Simulation summary

[DFT (LDA)] WNb3Ta4 (space group P4/mmm, No. 123): DOS within ~0.2 eV of E_F = 1.260 states/eV per atom
[DFT (LDA)] Nb4Mn (space group I4/m): DOS within ~0.2 eV of E_F = 0.913 states/eV per atom
[HISS] Pd4NiCuSn2 (space group Pmmm): DOS within ~0.2 eV of E_F = 0.293 states/eV per atom
[DFT-r2SCAN] HfTa3N4 (space group C2/m), on the lattice of HfMo3N4: DOS within ~0.2 eV of E_F = 0.292 states/eV per atom
[DFT-r2SCAN] Mn2HfAs2 (space group I4/mmm, No. 139), +1% biaxial strain in the (110) plane: DOS within ~0.2 eV of E_F = 0.772 states/eV per atom, strain energy per atom = 2.281 meV atom⁻¹, mean in-plane normal stress in the tension-positive convention = 2.244 GPa
[DFT-r2SCAN] Pt3OsY2Si4 (space group P-4m2, No. 115): DOS within ~0.2 eV of E_F = 0.286 states/eV per atom, Hill-averaged shear modulus G_H = 79.80 GPa, E_VRH = 208.6 GPa, C11 = 289.4 GPa, C12 = 117.1 GPa, C13 = 134.8 GPa
[DFT-PBEsol] Co5PdPt2 (space group R3m), on the lattice of Co5PdNi2: DOS within ~0.2 eV of E_F = 1.074 states/eV per atom, spin polarisation of the electronic states near the Fermi level = -46.04 %, highest spin moment of any atom = 1.707 μB
[r²SCAN+rVV10] Ni7Rh (space group Fm-3m, No. 225): DOS within ~0.2 eV of E_F = 1.191 states/eV per atom, spin polarisation of the electronic states near the Fermi level = -73.91 %, highest spin moment of any atom = 0.877 μB
[DFT-HSE06] Lu3CAs (space group Cmcm), on the lattice of Sc3CAs: DOS within ~0.2 eV of E_F = 0.428 states/eV per atom
[DFT-PBEsol] NiCoMn5 (space group R3m, No. 160), +1% biaxial strain in the (0001) plane: DOS within ~0.2 eV of E_F = 1.456 states/eV per atom, strain energy per atom = 3.974 meV atom⁻¹, mean in-plane normal stress in the tension-positive convention = 5.946 GPa
[GW (G₀W₀@PBEsol)] Pd2YSb (space group Fm-3m, No. 225): DOS within ~0.2 eV of E_F = 0.255 states/eV per atom, Fermi-surface average of v_F = 6.233 10⁵ m/s
[MVS] Ti2PSb (space group P63/mmc), +1% uniaxial strain along [11-20]: DOS within ~0.2 eV of E_F = 0.343 states/eV per atom
[DFT (LDA)] ZrHfN2 (space group P-6m2, No. 187): DOS within ~0.2 eV of E_F = 0.268 states/eV per atom
[HSE06+D3(BJ)] TiMoS2Se2 (space group P3m1), +1.5% uniaxial strain along [11-20]: DOS within ~0.2 eV of E_F = 0.127 states/eV per atom, strain energy per atom = 2.177 meV atom⁻¹, longitudinal stress in uniaxial tension (+) or compression (−) = 2.501 GPa
[LDA (VWN)] Ni2TaMg (space group P4/mmm, No. 123): DOS within ~0.2 eV of E_F = 0.580 states/eV per atom, Fermi-surface average of v_F = 3.809 10⁵ m/s
[DFT-HSE06] Co2PdFe2Mn (space group P4mm, No. 99): DOS within ~0.2 eV of E_F = 0.187 states/eV per atom, spin polarisation of the electronic states near the Fermi level = 31.85 %, highest spin moment of any atom = 4.169 μB
[HISS] ScRhGe (space group P-62m), -0.8% uniaxial strain along [11-20]: DOS within ~0.2 eV of E_F = 0.218 states/eV per atom, strain energy per atom = 0.744 meV atom⁻¹, longitudinal stress in uniaxial tension (+) or compression (−) = -1.944 GPa
[LDA (VWN)] W7Nb2 (space group P-3m1, No. 164) (remark: doubtful): DOS within ~0.2 eV of E_F = 0.416 states/eV per atom
[MS-B86bl] Cu8Si (space group I4/mmm, No. 139) (remark: doubtful: the k-mesh, or the interpolation on it, may be too coarse): DOS within ~0.2 eV of E_F = 0.269 states/eV per atom
[DFT-r2SCAN] AlSc3O (space group Pm-3m, No. 221), +3% biaxial strain in the (111) plane, other dimensions held: DOS within ~0.2 eV of E_F = 0.743 states/eV per atom, strain energy per atom = 22.95 meV atom⁻¹, mean in-plane normal stress in the tension-positive convention = 6.914 GPa
[HSE12s] Cu2AgNi (space group P2/m, No. 10): DOS within ~0.2 eV of E_F = 0.277 states/eV per atom, Fermi-surface average of v_F = 9.321 10⁵ m/s
[mBEEF] CoFe4 (space group C2/m, No. 12): DOS within ~0.2 eV of E_F = 0.435 states/eV per atom, spin polarisation of the electronic states near the Fermi level = -35.22 %, highest spin moment of any atom = 2.607 μB
[DFT-PBEsol] CoTaScSi2 (space group C2/m, No. 12), +2% biaxial strain in the (010) plane: DOS within ~0.2 eV of E_F = 0.717 states/eV per atom, strain energy per atom = 9.620 meV atom⁻¹, mean in-plane normal stress in the tension-positive convention = 5.088 GPa
[DFT-PBEsol] NiCo2Lu (space group P4/mmm, No. 123): DOS within ~0.2 eV of E_F = 1.150 states/eV per atom, Fermi-surface average of v_F = 2.267 10⁵ m/s, spin polarisation of the electronic states near the Fermi level = -84.63 %, highest spin moment of any atom = 1.271 μB
[DFT-PBEsol] SnCr2C (space group R3m, No. 160): DOS within ~0.2 eV of E_F = 0.881 states/eV per atom, Fermi-surface average of v_F = 2.406 10⁵ m/s, spin polarisation of the electronic states near the Fermi level = 6.52 %, Hill-averaged shear modulus G_H = 57.89 GPa, E_VRH = 153.5 GPa, C11 = 210.0 GPa
[MS-B86bl] Ga3PtCd3Ge2 (space group P-62m, No. 189), at 9 GPa (remark: doubtful): DOS within ~0.2 eV of E_F = 0.385 states/eV per atom
[DFT-HSE06] Ru2Sc (space group Fd-3m, No. 227): DOS within ~0.2 eV of E_F = 0.596 states/eV per atom, Hill-averaged shear modulus G_H = 44.71 GPa, E_VRH = 125.3 GPa, C11 = 245.6 GPa, C12 = 193.6 GPa, C44 = 64.23 GPa
[DFT-PBEsol] ZnCuAs (space group P63mc, No. 186), -1.5% biaxial strain in the (11-20) plane: DOS within ~0.2 eV of E_F = 0.085 states/eV per atom, strain energy per atom = 3.182 meV atom⁻¹, mean in-plane normal stress in the tension-positive convention = -2.004 GPa
[DFT-r2SCAN] Cu2Ni5V (space group I4/mmm, No. 139), +2.4% biaxial strain in the (001) plane, other dimensions held: DOS within ~0.2 eV of E_F = 0.690 states/eV per atom, strain energy per atom = 16.25 meV atom⁻¹, mean in-plane normal stress in the tension-positive convention = 9.544 GPa
[DFT-PBEsol] ZnLa2Sb4 (space group P-4m2, No. 115): DOS within ~0.2 eV of E_F = 0.366 states/eV per atom
[DFT-HSE06] Fe3Co3Ni (space group I4mm), +1.2% biaxial strain in the (110) plane: DOS within ~0.2 eV of E_F = 0.445 states/eV per atom, spin polarisation of the electronic states near the Fermi level = -57.70 %, highest spin moment of any atom = 3.140 μB
[rev-vdW-DF2] PtCd4 (space group Ccce): DOS within ~0.2 eV of E_F = 0.401 states/eV per atom